Simulation summary

When the gas-phase ligand exchange Hf(N(CH3)2)4 + SiCl4 → Hf(N(CH3)2)3Cl + SiCl3N(CH3)2 is calculated with ωB97M-V//ωB97X-D3(BJ) (remark: not checked against measurements), the ΔH_rxn at 298 K is -108.1 kJ mol⁻¹, the ΔG_rxn (100 °C, 1 bar) is -113.9 kJ mol⁻¹, the ΔG_rxn (200 °C, 1 bar) is -115.7 kJ mol⁻¹, the ΔG_rxn (300 °C, 1 bar) is -117.4 kJ mol⁻¹ and the ΔG_rxn (400 °C, 1 bar) is -119.2 kJ mol⁻¹.
We ran ωB97M-V//ωB97X-D3(BJ) on the gas-phase ligand exchange SiH(N(CH3)2)3 + BH3 → SiH2(N(CH3)2)2 + BH2N(CH3)2 (remark: not checked against measurements) and found that its ΔH_rxn at 298 K is -93.5 kJ mol⁻¹, its ΔG_rxn (100 °C, 1 bar) is -102.5 kJ mol⁻¹, its ΔG_rxn (200 °C, 1 bar) is -105.2 kJ mol⁻¹, its ΔG_rxn (300 °C, 1 bar) is -107.8 kJ mol⁻¹ and its ΔG_rxn (400 °C, 1 bar) is -110.4 kJ mol⁻¹.
We ran r2SCAN-D4//ωB97X-D3(BJ) on the gas-phase addition reaction of WOF4 with HBr giving W(OH)BrF4 (remark: not checked against measurements) and found that its ΔH_rxn at 298 K is -12.2 kJ mol⁻¹.
We ran r2SCAN-D4//ωB97X-D3(BJ) on the homogeneous gas reaction in which Co(CH2CHCH2)(CO)3 and AlH(CH3)2 swap ligands to yield CoH(CO)3 and Al(CH2CHCH2)(CH3)2 (remark: not checked against measurements) and found that its ΔH_rxn at 298 K is 72.0 kJ mol⁻¹.
We ran r2SCAN-D4//ωB97X-D3(BJ) on the gas-phase oxidative addition PtCl2(CO)2 + H2S → PtH(SH)Cl2(CO)2 (remark: the same calculation in ωB97M-V missed its lab check on transition metals' reaction enthalpies) and found that its ΔH_rxn at 298 K is 105.8 kJ mol⁻¹.
We ran ωB97M-V//ωB97X-D3(BJ) on the reaction of Zr(NH2)2Cl2 with NH3 to form Zr(NH2)3Cl and HCl in the gas phase (remark: this method missed its lab check on transition metals' reaction enthalpies) and found that its ΔH_rxn at 298 K is 92.6 kJ mol⁻¹, its ΔG_rxn (100 °C, 1 bar) is 95.3 kJ mol⁻¹, its ΔG_rxn (200 °C, 1 bar) is 95.3 kJ mol⁻¹, its ΔG_rxn (300 °C, 1 bar) is 95.1 kJ mol⁻¹ and its ΔG_rxn (400 °C, 1 bar) is 94.7 kJ mol⁻¹.
We ran PW6B95-D3(BJ)//ωB97X-D3(BJ) on the gas-phase protolysis MnCp2 + CH3OH → Mn(CH3O)Cp + CpH (remark: the same calculation in ωB97M-V missed its lab check on transition metals' reaction enthalpies; a ground state's spin is unsure) and found that its ΔH_rxn at 298 K is 47.4 kJ mol⁻¹.
When the gas-phase ligand exchange Zn(C2H5)2 + Al(N(CH3)2)3 → Zn(N(CH3)2)(C2H5) + Al(N(CH3)2)2(C2H5) is calculated with ωB97M-V//ωB97X-D3(BJ) (remark: not checked against measurements), the ΔH_rxn at 298 K is 49.9 kJ mol⁻¹, the ΔG_rxn (100 °C, 1 bar) is 39.9 kJ mol⁻¹, the ΔG_rxn (200 °C, 1 bar) is 37.6 kJ mol⁻¹, the ΔG_rxn (300 °C, 1 bar) is 35.2 kJ mol⁻¹ and the ΔG_rxn (400 °C, 1 bar) is 32.9 kJ mol⁻¹.
When Ru(CO)4 + PH3 → RuH(PH2)(CO)4 (gas phase, oxidative addition) is calculated with PW6B95-D3(BJ)//ωB97X-D3(BJ) (remark: the same calculation in ωB97M-V missed its lab check on transition metals' reaction enthalpies), the ΔH_rxn at 298 K is -103.0 kJ mol⁻¹.
When the gas-phase oxidative addition Rh(C2H4)2(acac) + HBr → RhH(C2H4)2(acac)Br (acac: acetylacetonate) is calculated with PBE0-D3(BJ)//ωB97X-D3(BJ) (remark: the same calculation in ωB97M-V missed its lab check on transition metals' reaction enthalpies), the ΔH_rxn at 298 K is -7.4 kJ mol⁻¹.
We ran ωB97M-V//ωB97X-D3(BJ) on the reaction of Ta(CH3O)2Cl3 with CH3OH to form Ta(CH3O)3Cl2 and HCl in the gas phase (remark: this method missed its lab check on transition metals' reaction enthalpies) and found that its ΔH_rxn at 298 K is -12.1 kJ mol⁻¹, its ΔG_rxn (100 °C, 1 bar) is -5.7 kJ mol⁻¹, its ΔG_rxn (200 °C, 1 bar) is -3.7 kJ mol⁻¹, its ΔG_rxn (300 °C, 1 bar) is -1.8 kJ mol⁻¹ and its ΔG_rxn (400 °C, 1 bar) is 0.0 kJ mol⁻¹.
When the reaction of Hf(NH2)I3 with NH3 to form Hf(NH2)2I2 and HI in the gas phase is calculated with r2SCAN-D4//ωB97X-D3(BJ) (remark: the same calculation in ωB97M-V missed its lab check on transition metals' reaction enthalpies), the ΔH_rxn at 298 K is 65.8 kJ mol⁻¹.